DFT results

gaseous SMe2 was studied in PBE0-D3(BJ), where its S-C distance (centre to ligand) equals 1.796 Å, its intrinsic atomic orbital charge on the central S equals 0.11 e and its Bader charge on the central S equals 0.03 e.